Computed values

gaseous AlH(OSiMe3), name: hydrido(trimethylsiloxo)aluminium by ωB97X-D3(BJ) => centre-to-ligand Al–H distance 1.609 Å, Al–O separation 1.686 Å, H-Al-O bond angle 116 deg
amorphous InGaZnO4 of low density (5.24 g/cm³), Ga atom (bonded to 4 O; 3.85 Å from the defect) at an O vacancy holding one H (charge +1; as H on metal; the missing O was bonded to 2 Ga and 2 Zn; nearest metals Ga at 1.8 Å, Ga at 1.9 Å, Zn at 2.6 Å, Zn at 3.3 Å and Zn at 3.6 Å) by r²SCAN (remark: such values missed their lab check; a learned potential made the glass) => ⁷¹Ga quadrupole coupling C_Q (eQV_zz/h) 16.4 MHz, quadrupolar asymmetry parameter η<sub>Q</sub> 0.43
Pca2_1 Hf<sub>0.5</sub>Zr<sub>0.5</sub>O<sub>2</sub> (111) slab in vacuum (5 cation layers), polar axis c, Hf and Zr in alternate planes, with 1 H2O taken up on each face per 45 Å² cell by r2SCAN+rVV10 (remark: not checked against measurements) => vertical distance from cation layer 1 to cation layer 2, counted from the surface with positive bound charge 2.909 Å, vertical distance from cation layer 2 to cation layer 3, counted from the surface with positive bound charge 2.973 Å, vertical distance from cation layer 3 to cation layer 4, counted from the surface with positive bound charge 2.975 Å, vertical distance from cation layer 4 to cation layer 5, counted from the surface with positive bound charge 2.962 Å
Pca2_1 HfO<sub>2</sub> (010) slab in vacuum (6 cation layers), polar axis c, at -3% biaxial strain, bare by one-shot HSE06 on r2SCAN+rVV10 orbitals and geometries (remark: not checked against measurements; the k-mesh can miss a band edge) => ionisation energy (mean of both faces) 8.53 eV, E<sub>vac</sub> − E<sub>CBM</sub> averaged over both faces 3.12 eV, calculated energy gap (counting any surface states) 5.4 eV
gas-phase dissociative ionization e⁻ + Mo(O)EtCl → MoOCl⁺ + C2H5 + 2 e⁻ by PBE0-D3(BJ)//ωB97X-D3(BJ) (remark: not checked against measurements; a ground state's spin is unsure) => E<sub>th</sub> (thermochemical, 0 K) 10.82 eV
molybdenum (Mo) (Im-3m, #229), Mo vacancy at the ⟨100⟩ edge dislocation, Burgers vector ⟨100⟩, line along ⟨011⟩, glide plane (011), one defect per 8.9 Å of line by GGA-PBEsol (remark: the same calculation in r2SCAN missed its lab check in other metals) => defect–dislocation binding energy, positive for attraction 2.52 eV
3-atom Rh cluster on α-SiO<sub>2</sub>(101) (cristobalite) with a surface F density of 4.9 nm⁻², lowest form found, unreacted with the surface by GGA-PBEsol (remark: the same calculation in r2SCAN+rVV10 missed its lab check; an atom lies within the surface; rests on an intact structure that is metastable against reacting with the surface; the flat form isn't level) => E<sub>b</sub> = [n E<sub>adatom</sub>/slab − E<sub>cluster</sub>/slab − (n − 1) E<sub>slab</sub>]/n 1.45 eV, energy cost of splitting off one atom as an isolated adatom 3.14 eV
clean Si(001)-2×1, strained by −1.5% in its plane, reaction Bi (second layer) + Si (top layer) → Bi (top layer) + Si (second layer) (direct exchange between the top two layers; the two bonded atoms swap places directly, with no adatom or vacancy to help), 2.29 nm² cell by rev-vdW-DF2//r2SCAN+rVV10 (remark: not checked against measurements) => reaction energy -1.56 eV
atomic S adsorbed on bare α-Al2O3(0001), coverage 0.73 per nm² by r2SCAN+rVV10 (remark: not checked against measurements) => E<sub>slab</sub>+ads − E<sub>slab</sub> − E<sub>ads</sub>,free -1.92 eV
NbSi2 (P6222), randomly placed Si atoms on Nb sites, 5.8 per 100 lattice sites, or 17% of the Nb sites by GGA-PBEsol (remark: many defects may have changed form on relaxing) => smallest nearest-neighbour separation between niobium atoms 3.16 Å, minimum interatomic distance r<sub>min</sub> for Nb-Si pairs 2.52 Å, smallest nearest-neighbour separation between silicon atoms 2.34 Å
wurtzite gallium nitride (P6<sub>3</sub>mc, #186), Co<sub>Ga</sub>, charge -1, 3 unpaired electrons, no free-carrier scattering, 1e20 defects/cm³, averaged over directions by r2SCAN + T-matrix and Boltzmann transport (remark: this method missed its lab check on dopants that give free carriers; the defect's scattering is probably a little low; leaves out scattering by the defect's spin or reorientation) => lattice thermal conductivity κ<sub>L</sub> at 300 K for a boundary mean free path of 20 nm 19.3 W/m-K, lattice thermal conductivity κ<sub>L</sub> at 300 K for a boundary mean free path of 100 nm 50.7 W/m-K, lattice thermal conductivity κ<sub>L</sub> at 300 K for a boundary mean free path of 1000 nm 112 W/m-K
CH3CH2CH2 adsorbed on Si-terminated hexagonal MoSi2(10-11) by rev-vdW-DF2 (remark: this method missed its lab check) => formation energy referenced to gas-phase CH<sub>4</sub> and H<sub>2</sub> 1.16 eV